formula & space group & functional & volume [Å³ per atom] \\
\hline
Sb$_3$Te$_2$S & P$\bar{3}$m1, #164 & r2SCAN+rVV10 & 30.2 \\
BaBiI & P4/nmm, #129 & r2SCAN+rVV10 & 38.5 \\
CuHgAlTe$_3$ & C222$_1$, #20 & HSE06 & 30.0 \\
Bi3TeBr7 & R3m & HSE06+D3 & 34.0 \\